DFT-PBE run on cubic lithium barium hydride LiBaH3 (space group Pm-3m) finished: magnetic moment per atom = 0.00 μB per atom
DFT-HSE06 run on SrCaCu2P2 (space group P-3m1) finished: calculated energy band gap = 0.57 eV
DFT-HSE06 run on triclinic rubidium sodium gadolinium oxide Rb3Na2Gd5O10 (space group P-1) finished: calculated smallest direct band-gap energy Eg,dir = 4.87 eV
r2SCAN+D4 run on PCl4 (space group P-421m) finished: magnetic moment per atom = 0.00 μB per atom